According to r2SCAN, the Ge2TeSe(10-11) surface (space group R-3m, No. 166) (terminated by a half layer of Se, with Ge beneath, from the bulk band edges) has an electron affinity of 4.10 eV.
At the r2SCAN level, the Y3ScIn12(1 0 0) surface (space group P4/mmm, No. 123) (Y3ScIn4-terminated, with 8 In beneath) shows a work function Φ of 3.47 eV.